Computed values

| Compound | Symmetry | Case | Functional | Remark | Computed band-gap energy [eV] |
|---|---|---|---|---|---|
| Rh₂PtIn | I4/mmm, No. 139 | (1 0 0) surface, film thickness 6.0 Å | GGA-PBEsol | - | 0.00 |
| HgAsP | R3m, No. 160 | (11-20) surface, film thickness 20.3 Å | HISS | doubtful: the cells may differ in a second way, such as a distortion that only some of them made, so their differences needn't come from the stated change | 0.00 |
| HfTiZnN | Cmcm, No. 63 | - | HSE06 | - | 0.00 |
| BaMgO₂ | P4/nmm, No. 129 | (1 0 0) surface, film thickness 9.8 Å | HISS | - | 4.33 |
| Sr₂Ni₃ | Cmce, No. 64 | - | HSE06 | - | 0.00 |
| Ti₂Ge | I4/mmm, No. 139 | (0 0 1) surface, film thickness 21.4 Å | GGA-PBEsol | - | 0.00 |
| OsAl | - | (110)-oriented slab, thickness ≈ 11 Å, Ru substituted for the outermost Os | LDA | - | 0.00 |
| VTi₃C₃N | R3m, No. 160 | (11-20) surface, film thickness 4.5 Å | HSE06 | - | 0.00 |
| Ba₂LaAg₆ | - | (10-10)-oriented slab, ~7 Å thick ({11-20} of the parent hexagonal lattice) | HISS | - | 0.00 |
| NbMo₃S₈ | Cm, No. 8 | 2D sheet, 1L | HSE12s | - | 0.00 |
| DySBr | Pmmn, No. 59 | - | HSE06+D3(BJ) | - | 3.35 |
| Nb₄AlC₂As | P-6m2, No. 187 | (11-20) surface, film thickness 8.0 Å | r²SCAN+D3(BJ) | - | 0.00 |
| Y₈RuCu₂ | - | (110)-oriented slab, about 10 Å thick, orientation given in the ordered crystal's axes, with lutetium in place of the outermost yttrium | HSE06 | - | 0.00 |
| BaLa4 | I4/mmm | (101) surface, 7.3 Å film | TASK | - | 0.00 |
| Ag2Zn4AlGaSe8 | Amm2 | - | LDA | - | 0.66 |
| MgLa₂MnO₆ | R-3, No. 148 | (11-20) surface, film thickness 5.5 Å | HISS | - | 3.58 |